DFT results

We ran optB88-vdW on Zn2Sn2Bi3As (C2) (remark: doubtful: it includes the strain energy of another functional's geometry) and found that its formation energy per atom is 0.0 eV/atom.
We ran PET-MAD-S 1.6 (machine-learned potential) on Ga8PAs3Sb4 (R3m) and found that its B0 is 57 GPa.
We ran RPA@r2SCAN on IrRh3 (Pm-3m) and found that its formation energy per atom is 0.0 eV/atom.
We ran PBEsol on Sr2CuZn (R3m) (uniaxial strain ε = +3.6% along [11-20]) and found that its lowest optical phonon frequency at Γ (imaginary shown as negative) is 66.97 cm-1.
We ran PBEsol on InGa4P4Sb (R3m) and found that its formation energy per atom is -0.3 eV/atom.
When Ti4Ta4SiGe3 (Amm2) (+2.4% biaxial (100) strain at constant perpendicular cell length) is calculated with PBEsol, the mean nearest-neighbor separation is 2.659 Å, the min. Ge–1NN distance is 2.659 Å and the maximum distance from Ge to its first-shell neighbors is 2.800 Å.
We ran LDA+SOC on BaCo2F6 (P-31m) and found that its highest spin moment of any atom is 2.640 Bohr magnetons and its magnitude of the largest atomic orbital magnetic moment is 0.510 Bohr magnetons.
We ran MACE-MPA-0 (machine-learned potential) on NaSiH (P2_1/m) and found that its volume per atom is 17 Å3/atom.
We ran DD-r2SCANH on InCdF3 (Pm-3m) and found that its theoretical smallest direct gap is 5.488 eV.
When Ga2TeS (R3m) (external pressure of 2 GPa) is calculated with HSE06+D3(BJ), the theoretical smallest direct gap is 1.148 eV.
We ran PBEsol on In4Sb3P (P-43m) and found that its B0 is 47 GPa.
When HfAu5Al (P4/mmm) (on the lattice of HfPt5Al) is calculated with M11-L, the density of electronic states g(E) within roughly 0.2 eV on either side of the Fermi level is 0.685 states/eV per atom.
When BiSb3O6 (Pc) is calculated with r2SCAN, the electron effective mass is 0.55 m0.
When Zn2CdHgS3Se (Pm) is calculated with PET-OMAD-S (machine-learned potential), the volume per atom is 23 Å3/atom.
When ZrNb3C3 (R3m) is calculated with PBEsol (remark: doubtful: the average over energy may be far from the value at the Fermi level itself, and can even change the other way), the density of electronic states g(E) within roughly 0.2 eV on either side of the Fermi level is 0.623 states/eV per atom.
We ran LDA on Ta2RhCu (P4/mmm) and found that its formation energy per atom is -0.2 eV/atom.